First-principles data

hexagonal perovskite NiBaO3, Cd incorporated on the Ni sublattice, substitution level 1/6 by SOGGA (remark: doubtful: the moment doesn't fit the electron count, so bands are partly filled on this k-mesh) -> total spin magnetic moment of the cell 1.849 Bohr magnetons, highest spin magnetic moment among all atomic sites 0.156 Bohr magnetons